Simulation summary

Th$_{2}$CBr (R$\bar{3}$m)
functional: r2SCAN+rVV10
crystal density: 10.05 g/cm3
cohesive energy (E$_{coh}$): 6.44 eV per atom
total density of states (TDOS) at E$_{F}$: 0.69 per eV per atom

GdCd$_{7}$Zn$_{8}$GeTe$_{7}$Se$_{8}$ (R3m)
functional: r2SCAN+rVV10
volume: 28 Å³/atom

KGaS$_{2}$ (I$\bar{4}$2d), face: (0 0 1)
functional: r2SCAN+rVV10
area fraction of {001} facets in the Wulff shape: 0.0 %

Hf$_{2}$W$_{3}$Al(10$\bar{1}$2) slab (P6$_{3}$/mmc)
functional: DFT (r2SCAN)
surface energy per unit area: 2.8 J m⁻²

Ni$_{6}$PtSb (Fm$\bar{3}$m)
functional: DFT (r2SCAN)
net spin moment: 0.5 μB/atom

BaZn3O4 (P21/m)
functional: HSEsol
calculated energy gap: 3.2 eV

CdGaON (P-3m1)
functional: DFT (r2SCAN)
ε$_{∞}$ (r2SCAN): 7.67

La$_{5}$Y$_{3}$O$_{12}$(01$\bar{1}$1) slab (P3m1)
functional: DFT (r2SCAN)
surface energy per unit area: 0.9 J m⁻²

AgGaSi$_{3}$H$_{2}$Br$_{3}$ (P$\bar{1}$), start: r²SCAN
functional: G0W0@r2SCAN
minimum direct G0W0 band gap (r2SCAN starting point): 3.17 eV
offset of the smallest direct gap above the band gap in G0W0 starting from r2SCAN: 0.00 eV

InRhO$_{3}$ perovskite
functional: DFT (r2SCAN)
net spin moment: 0.0 μB/atom

fergusonite LuNbO$_{4}$
functional: DFT (r2SCAN)
crystal density: 7.75 g/cm3
energy relative to competing phases: -105 meV/atom
cohesive energy (E$_{coh}$): 7.11 eV per atom

Sr$_{3}$LuInO$_{6}$ (R$\bar{3}$c)
functional: PBEsol, at the ground state's structure
estimated depth of the Ce³⁺ 5d level below the conduction band edge: -0.07 eV

Nd$_{3}$AsSe$_{3}$ (P2$_{1}$3)
functional: r2SCAN+rVV10
crystal density: 7.02 g/cm3
energy relative to competing phases: 7 meV/atom

VWSn (Cmcm)
functional: DFT (r2SCAN)
maximum atomic magnetic moment μ$_{max}$: 1.26 μB
J$_{s}$: 0.26 T
absolute value of the spin polarization at E$_{F}$: 13 %
energy change from FM to the most stable non-FM ordering: 12.1 meV per magnetic atom

TlHfO(AsO$_{4}$) (P2$_{1}$/c)
functional: DFT (r2SCAN)
crystal density: 6.79 g/cm3
energy relative to competing phases: -14 meV/atom
cohesive energy (E$_{coh}$): 5.42 eV per atom

Hf$_{3}$Pt$_{2}$CuInSn$_{2}$ (Imm2)
functional: DFT (r2SCAN)
volume: 21 Å³/atom

Ti$_{8}$C$_{3}$N$_{4}$ (P1)
functional: DFT (r2SCAN)
bulk modulus B$_{0}$: 245 GPa

Lu5Pt9ZnSn4 (I-4)
functional: DFT (r2SCAN)
volume: 19 Å³/atom

La$_{2}$Ru$_{5}$Ga$_{2}$ (R$\bar{3}$m)
functional: DFT (r2SCAN)
crystal density: 9.44 g/cm3
energy relative to competing phases: 102 meV/atom
cohesive energy (E$_{coh}$): 5.30 eV per atom
total density of states (TDOS) at E$_{F}$: 0.83 per eV per atom

CsBaTa$_{3}$Ru$_{8}$In$_{2}$Sn$_{5}$ (Pmm2)
functional: r2SCAN+rVV10
crystal elongation from the Wulff construction: 1.01
Wulff area ratio A$_{hkl}$/A$_{total}$ for the dominant form: 85 %
⟨γ⟩_Wulff: 0.31 J m⁻²

Sr$_{23}$O$_{22}$(O$_{2}$)$_{2}$ (P4/mmm)
functional: DFT (r2SCAN)
remark: the magnetic order is undecided
net spin moment: 0.0 μB/atom

NiSn$_{3}$As$_{4}$ (I$\bar{4}$2m)
functional: r2SCAN+rVV10
net spin moment: 0.0 μB/atom

La$_{2}$CuGa$_{3}$ (P$\bar{6}$m2)
functional: DFT (r2SCAN)
average formation energy E$_{f}$ for a vacancy set: 1.77 eV

LaTi$_{2}$Bi$_{2}$O$_{2}$ (P4/nmm)
functional: r2SCAN+rVV10
volume: 21 Å³/atom